Calculated properties

## zinc-blende ZnS (F-43m), substitutional Sc impurity at the Zn site
hybrid DFT (HSE06) results
nearest-neighbour distance dNN of Sc (neighbour: S), charge +1: 2.41 Å
displacement of Sc from the lattice site in charge state +1: 0.06 Å
nearest-neighbour distance dNN of Sc (neighbour: S), charge 0: 2.48 Å
displacement of Sc from the lattice site in charge state 0: 0.03 Å